Simulation summary

## Pca2_1 Hf0.5Zr0.5O2 (010) slab in vacuum (6 cation layers), polar axis c, Hf and Zr in alternate planes, 2×1 cell, bare, doped with 1 La for Hf and 1 interstitial H per 53 Å² cell, dopants in the outermost cation layer
r²SCAN on r²SCAN+rVV10 geometries results
remark: not checked against measurements
solution energy relative to hexagonal La2O3, H2O and monoclinic HfO2: -2.160 eV per La
change in vacuum-level discontinuity on dopant incorporation (surface near the dopants minus remote surface): -1.76 eV

## rhenium-doped In2O3 (Ia-3) containing 9.5×10²⁰ cm⁻³ of substitutional Re_In (3.12% of that sublattice), neutral dopant in a periodic supercell, site coordinated by 6 O, undoped r2SCAN lattice parameters, site symmetry -3, without SOC
TASK on r²SCAN geometries results
remark: the same calculation in HSE06 missed its lab check
computed doping-induced band gap change between the host-like band edges: 0.037 eV